Computed values

PBE run on tetragonal Be₂Ge₂Na (P4/nmm, tetragonal) finished: atomic volume = 15.7 Å^3/atom
rigid-ion Morse (force field) run on orthorhombic Ba₃O₉SnZr₂ (Cmmm, orthorhombic) finished: atomic volume = 14.5 Å^3/atom
PBEsol run on monoclinic As₄BGa₂In (Pm, monoclinic), (001) in-plane biaxial strain of +1.2% finished: atomic volume = 21.8 Å^3/atom
PET-OMAD-S (machine-learned potential) run on monoclinic InLuO₇Si₂ (C2, monoclinic) finished: atomic volume = 12.4 Å^3/atom
AM05 run on rock-salt HV (Fm3̄m, cubic) finished: atomic volume = 7.5 Å^3/atom
PBEsol run on hexagonal LaNiZn (P6̄2m, hexagonal) finished: atomic volume = 19.0 Å^3/atom
PBE run on tetragonal O₆SnSr₂Ti (I4/m, tetragonal), under an applied pressure of 4 GPa finished: atomic volume = 12.7 Å^3/atom
PBE run on rhombohedral ordered Sn₀.₅Ge₀.₅S (R3̄m, rhombohedral) finished: atomic volume = 22.4 Å^3/atom
GFN1-xTB (tight binding) run on monoclinic ordered Sn₀.₂₅Si₀.₂₅Ge₀.₅ (Cm, monoclinic), (001) in-plane biaxial strain of -1% finished: atomic volume = 25.0 Å^3/atom
PET-OMat-S (machine-learned potential) run on tetragonal N₃NbTiZr (I4mm, tetragonal), (001) in-plane biaxial strain of -1% finished: atomic volume = 10.9 Å^3/atom
PBE run on trigonal ordered PbGe₀.₅Sn₀.₅ (P3m1, trigonal) finished: atomic volume = 34.8 Å^3/atom
PET-OMat-S (machine-learned potential) run on Ba2TiSnO6 (P4/mmm) finished: atomic volume = 13.9 Å^3/atom